Simulation summary

compound, system, method, remark, result
"SiH3N(C(CH3)(NCH3))(CH3)* → Me-amd* + SiH3* on Si-terminated RhSi(011) (MnP-type, b < a < c)", "Me-amd: N,N'-dimethylacetamidinate", harmonic transition-state theory on rev-vdW-DF2, "this method missed its lab check on barriers; a lower path, on which other bonds change too, may exist; it probably has a faster way to split; only an estimate, as no saddle converged", "log10 of the forward rate coefficient in s⁻¹ at 200 °C 7.2; log10 of the forward rate coefficient in s⁻¹ at 300 °C 8.2; log10 of the forward rate coefficient in s⁻¹ at 400 °C 8.9; log10 of the reverse rate constant in s⁻¹ at 300 °C, per site at unit coverages -1.3; log10 of the reactive sticking coefficient at 300 °C 0.0"
AlH2I(a) → AlH2(a) + I(a) on the Al-terminated (001) face of θ-CuAl2, -, harmonic transition-state theory on optB88-vdW//rev-vdW-DF2, the same calculation in rev-vdW-DF2 missed its lab check on barriers, "log10 of the forward rate coefficient in s⁻¹ at 200 °C 12.5; log10 of the forward rate coefficient in s⁻¹ at 300 °C 12.6; log10 of the forward rate coefficient in s⁻¹ at 400 °C 12.6; log10 of the reverse rate constant in s⁻¹ at 300 °C, per site at unit coverages 12.0; log10 of the reactive sticking coefficient at 300 °C 0.0"
MoO(NH3)* → MoO(NH2)* + H* on the Mo/N-terminated β-Mo2N(001) surface, -, harmonic transition-state theory on optB88-vdW//rev-vdW-DF2, the same calculation in rev-vdW-DF2 missed its lab check on barriers, "log10 of the forward rate coefficient in s⁻¹ at 200 °C 8.6; log10 of the forward rate coefficient in s⁻¹ at 300 °C 9.2; log10 of the forward rate coefficient in s⁻¹ at 400 °C 9.7; log10 of the reverse rate constant in s⁻¹ at 300 °C, per site at unit coverages -1.6"
reaction HiPr-amd* → iPr-amd* + H* on Co(0001), "HiPr-amd: N,N'-diisopropylacetamidine, iPr-amd: N,N'-diisopropylacetamidinate", harmonic transition-state theory on optB88-vdW//rev-vdW-DF2, the same calculation in rev-vdW-DF2 missed its lab check on barriers, "log10 of the forward rate coefficient in s⁻¹ at 200 °C 7.1; log10 of the forward rate coefficient in s⁻¹ at 300 °C 8.3; log10 of the forward rate coefficient in s⁻¹ at 400 °C 9.1; log10 of the reverse rate constant in s⁻¹ at 300 °C, per site at unit coverages 3.2; log10 of the reactive sticking coefficient at 300 °C 0.0"
"Ir(CH2CHCH2)3* -> Ir(CH2CHCH2)2(CH2CHCH)* + H* on IrSi(011) with Si termination, in the b < a < c setting", -, harmonic transition-state theory on RPBE//rev-vdW-DF2, -, "log10 of the forward rate coefficient in s⁻¹ at 200 °C 2.0; log10 of the forward rate coefficient in s⁻¹ at 300 °C 3.9; log10 of the forward rate coefficient in s⁻¹ at 400 °C 5.3; log10 of the reverse rate constant in s⁻¹ at 300 °C, per site at unit coverages -1.2; log10 of the reactive sticking coefficient at 300 °C -9.6"
AlH2Br* → AlH2* + Br* on the Al-terminated Al3Ti(110) surface, -, harmonic transition-state theory on RPBE//rev-vdW-DF2, -, "log10 of the forward rate coefficient in s⁻¹ at 200 °C 10.0; log10 of the forward rate coefficient in s⁻¹ at 300 °C 10.5; log10 of the forward rate coefficient in s⁻¹ at 400 °C 10.9; log10 of the reverse rate constant in s⁻¹ at 300 °C, per site at unit coverages 12.1; log10 of the reactive sticking coefficient at 300 °C 0.0"
decomposition of adsorbed CH3C(CH)CH to adsorbed CH3CCH and adsorbed CH on the W(110) surface, -, harmonic transition-state theory on r²SCAN+rVV10//rev-vdW-DF2, the same calculation in rev-vdW-DF2 missed its lab check on barriers, "log10 of the forward rate coefficient in s⁻¹ at 200 °C 12.4; log10 of the forward rate coefficient in s⁻¹ at 300 °C 12.5; log10 of the forward rate coefficient in s⁻¹ at 400 °C 12.6; log10 of the reverse rate constant in s⁻¹ at 300 °C, per site at unit coverages -4.4"
the reaction CH3NH* → CH2NH* + H* on Al/Rh-terminated RhAl(110), -, harmonic transition-state theory on optB88-vdW//rev-vdW-DF2, the same calculation in rev-vdW-DF2 missed its lab check on barriers, "log10 of the forward rate coefficient in s⁻¹ at 200 °C 4.5; log10 of the forward rate coefficient in s⁻¹ at 300 °C 5.9; log10 of the forward rate coefficient in s⁻¹ at 400 °C 6.9; log10 of the reverse rate constant in s⁻¹ at 300 °C, per site at unit coverages 7.2"
the reaction CH3F* → CH3* + F* on Si-terminated Mo3Si(110), -, harmonic transition-state theory on rev-vdW-DF2, this method missed its lab check on barriers; a structure isn't fully relaxed, "log10 of the forward rate coefficient in s⁻¹ at 200 °C 4.8; log10 of the forward rate coefficient in s⁻¹ at 300 °C 6.3; log10 of the forward rate coefficient in s⁻¹ at 400 °C 7.4; log10 of the reverse rate constant in s⁻¹ at 300 °C, per site at unit coverages -10.2; log10 of the reactive sticking coefficient at 300 °C -6.2"
reaction Co(Cp)* + H* → Co* + CpH* on Co/Si-terminated CoSi(100), -, harmonic transition-state theory on rev-vdW-DF2, "this method missed its lab check on barriers; the saddle is only one stage's, and another may be higher; DFT didn't follow the whole path", "200 °C forward rate constant per site at unit coverages, log10(k/s⁻¹) -20.4; 300 °C forward rate constant per site at unit coverages, log10(k/s⁻¹) -14.8; 400 °C forward rate constant per site at unit coverages, log10(k/s⁻¹) -10.8; log10 of the reverse rate constant in s⁻¹ at 300 °C, per site at unit coverages 0.0"
reaction Ru(Me-amd)(CO)* → Ru(Me-amd)* + CO* on Ru(0001), "Me-amd: N,N'-dimethylacetamidinate", harmonic transition-state theory on rev-vdW-DF2, "this method missed its lab check on barriers; close to its periodic image, so may depend on the cell's size", "log10 of the forward rate coefficient in s⁻¹ at 200 °C 9.6; log10 of the forward rate coefficient in s⁻¹ at 300 °C 10.1; log10 of the forward rate coefficient in s⁻¹ at 400 °C 10.5; log10 of the reverse rate constant in s⁻¹ at 300 °C, per site at unit coverages 12.5"
dissociation of adsorbed Ti(NH2)I3 into adsorbed Ti(NH2)I2 and I on the N/Ti-terminated TiN(100) surface, -, harmonic transition-state theory on optB88-vdW//rev-vdW-DF2, the same calculation in rev-vdW-DF2 missed its lab check on barriers; no saddle was found on the path, "log10 of the forward rate coefficient in s⁻¹ at 200 °C 6.9; log10 of the forward rate coefficient in s⁻¹ at 300 °C 8.2; log10 of the forward rate coefficient in s⁻¹ at 400 °C 9.1; log10 of the reverse rate constant in s⁻¹ at 300 °C, per site at unit coverages 12.9"
*MoOI4 → *MoI4 + *O over Mo(321), -, harmonic transition-state theory on optB88-vdW//rev-vdW-DF2, "the same calculation in rev-vdW-DF2 missed its lab check on barriers; only an estimate, as no saddle converged; further bonds break past the saddle", "log10 of the forward rate coefficient in s⁻¹ at 200 °C 11.3; log10 of the forward rate coefficient in s⁻¹ at 300 °C 11.5; log10 of the forward rate coefficient in s⁻¹ at 400 °C 11.7; log10 of the reverse rate constant in s⁻¹ at 300 °C, per site at unit coverages 9.0; log10 of the reactive sticking coefficient at 300 °C 0.0"
the reaction Ta(CH3O)3(NH)* → Ta(CH3OH)(CH3O)2N* on N-terminated ε-TaN(10-11), -, harmonic transition-state theory on RPBE//rev-vdW-DF2, -, "log10 of the forward rate coefficient in s⁻¹ at 200 °C 2.5; log10 of the forward rate coefficient in s⁻¹ at 300 °C 4.5; log10 of the forward rate coefficient in s⁻¹ at 400 °C 5.9; log10 kb(300 °C) in s⁻¹, backward reaction 8.9"
reaction C2H2* → 2 CH* on Ni-terminated δ-Ni2Si(100) (axes b < a < c), -, harmonic transition-state theory on rev-vdW-DF2, "this method missed its lab check on barriers; the saddle has no imaginary mode on a rigid slab; the surface itself rearranges; the barrier may be too low, as DFT didn't follow the whole path", "log10 of the forward rate coefficient in s⁻¹ at 200 °C -3.6; log10 of the forward rate coefficient in s⁻¹ at 300 °C -0.6; log10 of the forward rate coefficient in s⁻¹ at 400 °C 1.4; log10 of the reverse rate constant in s⁻¹ at 300 °C, per site at unit coverages 5.1; log10 of the reactive sticking coefficient at 300 °C -0.3"
the reaction Al(CH3)2Cl* → Al(CH3)2* + Cl* on Rh(211), -, harmonic transition-state theory on RPBE//rev-vdW-DF2, it probably has a faster way to split, "log10 of the forward rate coefficient in s⁻¹ at 200 °C 11.5; log10 of the forward rate coefficient in s⁻¹ at 300 °C 11.6; log10 of the forward rate coefficient in s⁻¹ at 400 °C 11.7; log10 of the reverse rate constant in s⁻¹ at 300 °C, per site at unit coverages 10.5; log10 of the reactive sticking coefficient at 300 °C 0.0"
formation of CHCCH* and CH* from CHC(CH)CH* on (10-11)-oriented hexagonal MoSi2 with a terminating Si layer, -, harmonic transition-state theory on r²SCAN+rVV10//rev-vdW-DF2, the same calculation in rev-vdW-DF2 missed its lab check on barriers; the surface itself rearranges, "log10 of the forward rate coefficient in s⁻¹ at 200 °C -1.4; log10 of the forward rate coefficient in s⁻¹ at 300 °C 1.2; log10 of the forward rate coefficient in s⁻¹ at 400 °C 3.1; log10 of the reverse rate constant in s⁻¹ at 300 °C, per site at unit coverages -0.6"
reaction Al(C2H5)3Cl(a) → Al(C2H5)3(a) + Cl(a) on Al-terminated γ-TiAl(110), -, harmonic transition-state theory on optB88-vdW//rev-vdW-DF2, "the same calculation in rev-vdW-DF2 missed its lab check on barriers; only an estimate, as no saddle converged", "log10 of the forward rate coefficient in s⁻¹ at 200 °C 7.2; log10 of the forward rate coefficient in s⁻¹ at 300 °C 8.3; log10 of the forward rate coefficient in s⁻¹ at 400 °C 9.0; log10 of the reverse rate constant in s⁻¹ at 300 °C, per site at unit coverages 10.2"
*SiHCl2 → *SiCl2 + *H over Ir(111), -, harmonic transition-state theory on RPBE//rev-vdW-DF2, the saddle is mainly another motion than the bond's breaking, "log10 of the forward rate coefficient in s⁻¹ at 200 °C 11.7; log10 of the forward rate coefficient in s⁻¹ at 300 °C 11.8; log10 of the forward rate coefficient in s⁻¹ at 400 °C 11.8; log10 of the reverse rate constant in s⁻¹ at 300 °C, per site at unit coverages 3.7"
the reaction Al(C2H5)3Br* → Al(C2H5)2Br* + C2H5* on Al/Sc-terminated Al3Sc(111), -, harmonic transition-state theory on optB88-vdW//rev-vdW-DF2, the same calculation in rev-vdW-DF2 missed its lab check on barriers; DFT didn't follow the whole path, "log10 of the forward rate coefficient in s⁻¹ at 200 °C 8.0; log10 of the forward rate coefficient in s⁻¹ at 300 °C 8.7; log10 of the forward rate coefficient in s⁻¹ at 400 °C 9.1; log10 of the reverse rate constant in s⁻¹ at 300 °C, per site at unit coverages 4.9"
Al(CH3CH(CH2)CH3)Cl* → AlCl* + CH3CH(CH2)CH3* on the Al/Ir-terminated IrAl(110) surface, -, harmonic transition-state theory on rev-vdW-DF2, this method missed its lab check on barriers, "log10 of the forward rate coefficient in s⁻¹ at 200 °C 6.9; log10 of the forward rate coefficient in s⁻¹ at 300 °C 7.8; log10 of the forward rate coefficient in s⁻¹ at 400 °C 8.4; log10 of the reverse rate constant in s⁻¹ at 300 °C, per site at unit coverages 6.0"
AlH2(N(CH3)2)(ads) → AlH2(ads) + N(CH3)2(ads) on CoAl(110) (Al/Co-terminated), -, harmonic transition-state theory on rev-vdW-DF2, this method missed its lab check on barriers, "log10 of the forward rate coefficient in s⁻¹ at 200 °C 0.4; log10 of the forward rate coefficient in s⁻¹ at 300 °C 2.2; log10 of the forward rate coefficient in s⁻¹ at 400 °C 3.5; log10 of the reverse rate constant in s⁻¹ at 300 °C, per site at unit coverages 9.7; log10 of the reactive sticking coefficient at 300 °C 0.0"
elementary step Al(C2H5)3Br* + * → Al(C2H5)2Br* + C2H5* on Al-terminated Al3Ta(110), -, harmonic transition-state theory on optB88-vdW//rev-vdW-DF2, "the same calculation in rev-vdW-DF2 missed its lab check on barriers; only an estimate, as no saddle converged", "log10 of the forward rate coefficient in s⁻¹ at 200 °C 8.7; log10 of the forward rate coefficient in s⁻¹ at 300 °C 9.5; log10 of the forward rate coefficient in s⁻¹ at 400 °C 10.1; log10 of the reverse rate constant in s⁻¹ at 300 °C, per site at unit coverages 5.2"
reaction Ru(CH3C(O)CC(CH3)O)(acac)(CO)2* → Ru(acac)(CO)2* + CH3C(O)CC(CH3)O* on Ru/Si-terminated CsCl-type RuSi(110), acac: acetylacetonate, harmonic transition-state theory on RPBE//rev-vdW-DF2, -, "log10 of the forward rate coefficient in s⁻¹ at 200 °C 11.1; log10 of the forward rate coefficient in s⁻¹ at 300 °C 11.4; log10 of the forward rate coefficient in s⁻¹ at 400 °C 11.5; log10 of the reverse rate constant in s⁻¹ at 300 °C, per site at unit coverages 1.3"
decomposition of surface-bound SiClN(CH3)2 to surface-bound N(CH3)2 and SiCl on silicon-terminated tetragonal WSi2(112), -, harmonic transition-state theory on RPBE//rev-vdW-DF2, -, "log10 of the forward rate coefficient in s⁻¹ at 200 °C 12.8; log10 of the forward rate coefficient in s⁻¹ at 300 °C 12.9; log10 of the forward rate coefficient in s⁻¹ at 400 °C 12.9; log10 of the reverse rate constant in s⁻¹ at 300 °C, per site at unit coverages 8.4"
bond cleavage in TiF4* giving TiF3* + F* on Si-terminated C54-TiSi2(111) after preadsorption of 17.6 Ti atoms nm⁻², 1.36 nm² cell, harmonic transition-state theory on optB88-vdW//rev-vdW-DF2, "the same calculation in rev-vdW-DF2 missed its lab check on clean surfaces' barriers; the program warned about an electronic state; the saddle has no imaginary mode on a rigid slab; may be too fast, as any rise to the separated fragments isn't counted", log10 of the forward rate coefficient in s⁻¹ at 200 °C 11.7; log10 of the forward rate coefficient in s⁻¹ at 300 °C 11.9; log10 of the forward rate coefficient in s⁻¹ at 400 °C 12.0
reaction C6H6* → cyclo[CCHCHCHCHCH]* + H* on Si-terminated TiSi(210) (axes b < c < a), -, harmonic transition-state theory on RPBE//rev-vdW-DF2, "the reactant is unbound in this method, so this means little", log10 of the forward rate coefficient in s⁻¹ at 200 °C 2.6; log10 of the forward rate coefficient in s⁻¹ at 300 °C 4.4; log10 of the forward rate coefficient in s⁻¹ at 400 °C 5.7
dissociation of adsorbed SiClN(CH3)2 into adsorbed SiN(CH3)2 and Cl on the Ni/Si-terminated NiSi(111) surface, -, harmonic transition-state theory on rev-vdW-DF2, this method missed its lab check on barriers; the surface itself rearranges, log10 of the forward rate coefficient in s⁻¹ at 200 °C 6.2; log10 of the forward rate coefficient in s⁻¹ at 300 °C 7.4; log10 of the forward rate coefficient in s⁻¹ at 400 °C 8.2
elementary step CH3OH* + * → CH3* + OH* on Si-terminated NiSi2(111), -, harmonic transition-state theory on rev-vdW-DF2, this method missed its lab check on barriers, "log10 of the forward rate coefficient in s⁻¹ at 200 °C 5.7; log10 of the forward rate coefficient in s⁻¹ at 300 °C 7.2; log10 of the forward rate coefficient in s⁻¹ at 400 °C 8.2; log10 of the reverse rate constant in s⁻¹ at 300 °C, per site at unit coverages -11.9; log10 of the reactive sticking coefficient at 300 °C -5.1"
surface reaction C2H4(ad) → 2 CH2(ad) on the Si-terminated (011) face of PtSi (lattice constants b < a < c), -, harmonic transition-state theory on optB88-vdW//rev-vdW-DF2, the same calculation in rev-vdW-DF2 missed its lab check on barriers, "log10 of the forward rate coefficient in s⁻¹ at 200 °C -8.3; log10 of the forward rate coefficient in s⁻¹ at 300 °C -4.3; log10 of the forward rate coefficient in s⁻¹ at 400 °C -1.5; log10 of the reverse rate constant in s⁻¹ at 300 °C, per site at unit coverages 6.7; log10 of the reactive sticking coefficient at 300 °C -6.5"
the reaction Al(N(CH3)2)2(Cp)* → Al(N(CH3)2)2* + (Cp)* on Al/Ni-terminated NiAl(110), -, harmonic transition-state theory on rev-vdW-DF2, this method missed its lab check on barriers, "log10 of the forward rate coefficient in s⁻¹ at 200 °C 5.9; log10 of the forward rate coefficient in s⁻¹ at 300 °C 7.2; log10 of the forward rate coefficient in s⁻¹ at 400 °C 8.2; log10 of the reverse rate constant in s⁻¹ at 300 °C, per site at unit coverages 5.7; log10 of the reactive sticking coefficient at 300 °C 0.0"
elementary step SiH2SiH2_ad → 2 SiH2_ad on Si-terminated Mo5Si3(110), -, harmonic transition-state theory on rev-vdW-DF2, this method missed its lab check on barriers; the saddle has no imaginary mode on a rigid slab, "log10 of the forward rate coefficient in s⁻¹ at 200 °C 10.2; log10 of the forward rate coefficient in s⁻¹ at 300 °C 10.6; log10 of the forward rate coefficient in s⁻¹ at 400 °C 10.9; log10 of the reverse rate constant in s⁻¹ at 300 °C, per site at unit coverages 9.2"